We ran linear response in r2SCAN on Zr2V2C3 (C2/m, monoclinic) and found that its electron-phonon coupling constant is 0.40.
When Ti6ON (P-31c, trigonal) is calculated with linear response in r2SCAN, the electron-phonon coupling constant is 0.27.
When Ti2Zn3Al3 (P4mm, tetragonal) (spin-orbit: if heavy) is calculated with linear response in r2SCAN, the electron-phonon coupling constant is 0.16.
We ran linear response in r2SCAN on BaAgIn4 (Cmcm) and found that its electron-phonon coupling constant is 0.60.
We ran linear response in r2SCAN on CrB-type YSi and found that its electron-phonon coupling constant is 0.26.
We ran linear response in r2SCAN on Sc4GeS3 (Cmmm, orthorhombic) (spin-orbit: if heavy) and found that its electron-phonon coupling constant is 0.35.
When Y2NiAlGe5 (Amm2) is calculated with linear response in r2SCAN, the electron-phonon coupling constant is 0.62.
When Ti4N5 (I4/m, tetragonal) is calculated with linear response in r2SCAN, the electron-phonon coupling constant is 1.01.
When Y2NiGaGe5 (Amm2) is calculated with linear response in r2SCAN, the electron-phonon coupling constant is 0.61.
When Ti2N (P4/nmm) (spin-orbit: if heavy) is calculated with linear response in r2SCAN, the electron-phonon coupling constant is 0.36.
When SrLaGa3 (Cmcm, orthorhombic) (spin-orbit: if heavy) is calculated with linear response in r2SCAN, the electron-phonon coupling constant is 0.61.
We ran linear response in r2SCAN on Sc3SeS2 (P-3m1, trigonal) (spin-orbit: if heavy) and found that its electron-phonon coupling constant is 0.83.